At the HSE06 hybrid DFT level, Br substituting for Cl (4-fold site) in RbCl3 in R-3m (1 in 24) shows a calculated widest gap near the Fermi level of 3.922 eV and a calculated gap between filled and empty levels of 3.922 eV. At the r2SCAN+D3(BJ) level, CuAsO2 in P-1 shows an energy of formation of -0.86 eV/atom. According to WC, Al substituting for Ga (site 3 of 7) in Mg3Ga13 in Amm2 (1 in 26) (remark: doubtful: it includes the strain energy of another functional's geometry) has a substitution energy of 0.10 eV. According to DFT-LDA, MoCo2Al (110) in P4/mmm (9.5 Å film) has a density of states within about 0.2 eV of the Fermi level of 0.904 states/eV per atom. At the r2SCAN meta-GGA level, a neutral Ar interstitial in LaNiO6At in P312 (27-atom cell, from the pure elements) shows a defect formation energy of 3.21 eV. According to DFT (PBEsol), Ir4Al (101) in I4/m (9.7 Å film) has a surface energy of 3.10 J/m2. According to r2SCAN+rVV10, the (001) surface of CoSn4 in I41/acd (5.8 Å film) has a calculated band gap of 0.00 eV. According to r2SCAN+D3(BJ)-ATM, a Sn-for-Al substitution (site 1 of 2) in Ga2AlAs3 in R3 (1 in 8) (remark: doubtful) has a substitution energy of 2.01 eV. At the r2SCAN meta-GGA level, a Cd-for-Tl substitution in a sheet of CaTlI3 (1 in 6) shows a substitution energy of 1.35 eV. According to PBEsol+DMFT, RuZnO4 (001) in P2/c (5.0 Å film) has a calculated band gap of 0.00 eV. According to MACE-MPA-0 (machine-learned potential), the (100) surface of Mg3Hf2TiN6 in C2/m (19.8 Å film) has a surface energy of 1.17 J/m2. At the r2SCAN+rVV10 level, MgPb2S2Se (11-20) in P3m1 (10.1 Å film) shows an electron affinity of 3.61 eV. At the BEEF-vdW level, Ni3CN in Cmcm shows a volume of 8.9 Å³/atom. At the MS-PBEl level, KInSbH in R3m (remark: doubtful: it includes the strain energy of another functional's geometry) shows an energy of formation of -0.27 eV/atom. According to DFT (PBEsol), CaTaN2 in R-3m has an elastic Debye temperature of 610.6 K. At the r2SCAN+D3(BJ) level, a neutral missing Se atom (next to 3 Sn) in TaSn3S4Se4 in P2/m (24-atom cell, from the pure elements) shows a defect formation energy of 1.96 eV.